Computed values

Calculations on an O atom (in C3H6O; bonded to C, and to Si of the surface) of reacted acetone (turned into C4H9O (with CH3 from the slab, on Si)) on trimethylsilylated α-cristobalite SiO2(101) (2.4 OSiMe3/nm², 2.4 OH/nm²) (surface coverage 0.61 nm⁻²) with r2SCAN on r2SCAN+rVV10 geometries (remark: one of several forms of this termination; other products may be lower) yield an atoms-in-molecules (AIM) charge on O in the ground state of -1.41 e, a Bader atomic charge q(O) in the core-hole final state, hole charge counted of -0.80 e and a screening electrons gained by the adsorbate with the core hole (Bader count, which overstates charge transfer) of 0.33. Calculations on F on O's site next to a vacancy of Ga in β-Ga2O3 (space group C2/m) (charge -2, on the Ga site with 4 O at 1.84 to 1.87 Å, the Ga site with 4 O at 1.84 to 1.87 Å, the Ga site with 4 O at 1.84 to 1.87 Å and the O site with 3 Ga at 1.84 to 1.94 Å, atom: O with 3 Ga at 1.89 to 1.94 Å, 2.0 Å from the defect) with r²SCAN yield a QTAIM atomic charge of O in the ground state of -1.27 e and an O Bader charge variation ΔQ with respect to the perfect lattice of 0.04 e. Calculations on an O atom (in C5H9O2; bonded to C, and to Hf of the surface; one of 2 alike) of reacted tBuCOOH (split into C5H9O2 (on Hf) and H (on O)) on amorphous HfO2 with 6.7 OH groups/nm² (surface coverage 0.84 nm⁻²) with r2SCAN on r2SCAN+rVV10 geometries (remark: one small patch, and a learned potential made the glass; other products may be lower) yield an atoms-in-molecules (AIM) charge on O in the ground state of -1.25 e, a Bader atomic charge q(O) in the core-hole final state, hole charge counted of -0.72 e, a screening electrons gained by the adsorbate with the core hole (Bader count, which overstates charge transfer) of 0.16 and a range (max − min) of O 1s shifts over like atoms in the initial-state approximation of 0.07 eV. Calculations on interstitial oxygen neighboring an aluminum atom occupying a zinc lattice site in InGaZnO4 (space group #10) (Ga/Zn row ordering, q = -1, O site with 2 Ga neighbors at 1.89–1.90 Å and 2 Zn neighbors at 1.99–2.34 Å) with r²SCAN yield an O Bader charge (one atom, 5.7 Å from the defect center) of -1.32 e. With r²SCAN, we obtain for a selenium atom occupying an oxygen lattice site in sapphire (Al2O3) (charge 0, atom: O with 4 Al at 1.82 to 2.13 Å, 2.7 Å from the defect) a QTAIM atomic charge of O in the ground state of -1.67 e and an O Bader charge variation ΔQ with respect to the perfect lattice of 0.00 e. With r²SCAN, we obtain for a boron atom occupying a beryllium lattice site in wurtzite BeO (charge state +1) an average net Bader charge of 4 oxygen atoms at a distance of 1.5 Å from the defect centre of -1.69 e and an average net Bader charge of 11 beryllium atoms at a distance of 2.7 Å from the defect centre of 1.72 e. Calculations on oxygen diffusing interstitially in Mo (space group #229) (O in 4-fold Mo coordination at the rate-determining saddle point for three-dimensional diffusion) with r²SCAN yield a net Bader charge of oxygen of -1.23 e and a volume of the O atom's Bader basin of 7.8 Å^3.